First-principles data

r2SCAN+rVV10 predicts that a surface O atom (bonded to 3 Hf, and to Al of the adsorbate; 2.9 Å below the adsorbate-free surface's top heavy atom) beside intact adsorbed AlMe2(OiPr) on HfO2 (amorphous, 6.7 surface OH per nm²) (surface coverage 0.84 nm⁻²) (remark: one small patch, and a learned potential made the glass) has a shortest bond length O-Hf of 2.17 Å, a longest bond length O-Hf of 2.23 Å and a bond length O-Al (to the adsorbate) of 1.86 Å.

r2SCAN+rVV10 predicts that an O atom (in C6H20Hf2N3O3; bonded to 2 Hf) of the adsorbed product of the step Hf-O-H* + Hf(NMe2)4 → Hf-O-Hf(NMe2)3* + HNMe2 (earlier: HfCl4 binds at O-H and loses Cl as HCl, then H2O replaces the grafted group's Cl with OH, releasing HCl (three times)) on SiO2(101) (α-cristobalite, single SiOH: 4.9 nm⁻²) (surface coverage 0.61 nm⁻²) (remark: the product may have lower forms) has a shortest bond length O-Hf of 1.92 Å, a longest bond length O-Hf of 2.01 Å and a height above the adsorbate-free surface's top heavy atom of 1.9 Å.